PET-OMAD-S (machine-learned potential) run on RbAg2I3 (rubidium silver iodide) (Cmcm) finished: K0 = 11 GPa
MACE-MPA-0 (machine-learned potential) run on Si4Ge2CSn (Cm) finished: K0 = 75 GPa